Cu5Pd3 [Cmmm, #65], neutral Cu monovacancy (V_Cu) (site 3 of 3), periodic cell with 32 atoms by r2SCAN => density of states within about 0.4 eV of the Fermi energy 0.488 states/eV per atom
CoIrGe2(110) slab [Fm-3m, #225], 8.5 Å slab by SCAN+rVV10 => magnetization M 0.4 μ_B/atom